Simulation summary

When the aqueous equilibrium [Hf(OH)6]²⁻ + C9H7NO ⇌ [Hf(C9H6NO)(OH)5]²⁻ + H2O (ligand, in any protonation state: 8-hydroxyquinolinate) is calculated with ωB97M-V/C-PCM//B3LYP-D4 with no outer waters (remark: not checked against measurements, and ωB97M-V/SMD's mean absolute error on binding constants is 9.3 log units), the logarithm of the equilibrium constant (log_10 K) at 25 °C is 2.5.
When the aqueous equilibrium [WO2(OH)2(H2O)2] + C7H6O3 ⇌ [WO(C7H4O3)(OH)2(H2O)] + 2 H2O (ligand, in any protonation state: salicylate) is calculated with PBE0-D3(BJ)/SMD//B3LYP-D4 with 12 explicit outer waters (remark: not checked against measurements, and ωB97M-V/SMD's mean absolute error on binding constants is 2.5 log units), the logarithm of the equilibrium constant (log_10 K) at 25 °C is 3.2.
When the aqueous equilibrium [Hf(OH)4(H2O)2] + H3P2O7⁻ + H⁺ ⇌ [Hf(H2P2O7)(OH)2(H2O)4] (ligand, in any protonation state: pyrophosphate) is calculated with PBE0-D3(BJ)/SMD//B3LYP-D4 with 12 explicit outer waters (remark: not checked against measurements, and ωB97M-V/SMD's mean absolute error on binding constants is 2.5 log units; a species often fell apart among outer waters), the logarithm of the equilibrium constant (log_10 K) at 25 °C is 10.3.
We ran PBE0-D3(BJ)/SMD//B3LYP-D4 with no outer waters on the reaction of [WO(OH)3(H2O)2] with C4H6O6 in water to give [WO(C4H4O6)(OH)(H2O)] and 3 H2O (ligand, in any protonation state: L-tartrate) (remark: not checked against measurements, and ωB97M-V/SMD's mean absolute error on binding constants is 9.3 log units) and found that its logarithm of the equilibrium constant (log_10 K) at 25 °C is 6.9.
We ran PBE0-D3(BJ)/SMD//B3LYP-D4 with 12 explicit outer waters on the complexation of aqueous [B(H3SiO4)(OH)2] by H4SiO4 to form [B(H3SiO4)2(OH)] with loss of H2O (ligand, in any protonation state: silicate) (remark: not checked against measurements, and ωB97M-V/SMD's mean absolute error on binding constants is 2.5 log units) and found that its logarithm of the equilibrium constant (log_10 K) at 25 °C is -2.2.
When the aqueous equilibrium [WO3(OH)]⁻ + C2H4O3 ⇌ [WO2(C2H2O3)(OH)]⁻ + H2O (ligand, in any protonation state: glycolate) is calculated with LC-ωPBE-D3(BJ)/SMD//B3LYP-D4 with no outer waters (remark: not checked against measurements, and ωB97M-V/SMD's mean absolute error on binding constants is 9.3 log units), the logarithm of the equilibrium constant (log_10 K) at 25 °C is 6.7.
When the aqueous equilibrium [Pt(OH)4(H2O)2] + HSO4⁻ + H⁺ ⇌ [Pt(SO4)(OH)2(H2O)3] + H2O (ligand, in any protonation state: sulfate) is calculated with DLPNO-CCSD(T)/CBS//B3LYP-D4 plus ωB97M-V/SMD solvation with no outer waters and a literature proton hydration energy (remark: not checked against measurements, and ωB97M-V/SMD's mean absolute error on binding constants is 9.3 log units), the logarithm of the equilibrium constant (log_10 K) at 25 °C is 6.6.
We ran LC-ωPBE-D3(BJ)/SMD//B3LYP-D4 with no outer waters on the formation of [Ge(C9H6NO)(OH)4]⁻ and H2O from [Ge(OH)5]⁻ and C9H7NO in aqueous media (ligand, in any protonation state: 8-hydroxyquinolinate) (remark: not checked against measurements, and ωB97M-V/SMD's mean absolute error on binding constants is 9.3 log units) and found that its logarithm of the equilibrium constant (log_10 K) at 25 °C is 2.9.
We ran ωB97M-V/SMD//B3LYP-D4 with 12 explicit outer waters on the aqueous 1:1 reaction between [Si(C3H2O4)(OH)4]²⁻ and neutral C3H4O4 yielding [Si(C3H2O4)2(OH)2]²⁻ with loss of 2 H2O (ligand, in any protonation state: malonate) (remark: not checked against measurements, and ωB97M-V/SMD's mean absolute error on binding constants is 2.5 log units; a species often fell apart among outer waters) and found that its logarithm of the equilibrium constant (log_10 K) at 25 °C is 7.8 and its standard molar Gibbs energy of reaction at 25 °C is -44.7 kJ/mol.
We ran LC-ωPBE-D3(BJ)/SMD//B3LYP-D4 with no outer waters and a literature proton hydration energy on [Nb(SO4)(OH)3(H2O)2](aq) + HSO4⁻(aq) + H⁺(aq) ⇌ [NbO(HSO4)(SO4)(H2O)3](aq) + H2O (ligand, in any protonation state: sulfate) (remark: not checked against measurements, and ωB97M-V/SMD's mean absolute error on binding constants is 9.3 log units) and found that its logarithm of the equilibrium constant (log_10 K) at 25 °C is -1.4.
When the reaction [Hf(OH)2(H2O)6]²⁺ + C2H4O3 ⇌ [Hf(C2H2O3)(H2O)6]²⁺ + 2 H2O in aqueous solution (ligand, in any protonation state: glycolate) is calculated with PBE0-D3(BJ)/SMD//B3LYP-D4 with 12 explicit outer waters (remark: not checked against measurements, and ωB97M-V/SMD's mean absolute error on binding constants is 2.5 log units), the logarithm of the equilibrium constant (log_10 K) at 25 °C is 8.1.
When the aqueous 1:1 reaction between [Hf(C3H2O4)(OH)4]²⁻ and neutral C3H4O4 yielding [Hf(C3H2O4)2(OH)2]²⁻ with loss of 2 H2O (ligand, in any protonation state: malonate) is calculated with r2SCAN-D4/SMD//B3LYP-D4 with 12 explicit outer waters (remark: not checked against measurements, and ωB97M-V/SMD's mean absolute error on binding constants is 2.5 log units), the logarithm of the equilibrium constant (log_10 K) at 25 °C is 7.6.
We ran PBE0-D3(BJ)/SMD//B3LYP-D4 with 12 explicit outer waters on the aqueous equilibrium [Mo(OH)4(H2O)2] + C2H4O2 ⇌ [Mo(C2H3O2)(OH)3(H2O)2] + H2O (ligand, in any protonation state: acetate) (remark: not checked against measurements, and ωB97M-V/SMD's mean absolute error on binding constants is 2.5 log units) and found that its logarithm of the equilibrium constant (log_10 K) at 25 °C is 2.1.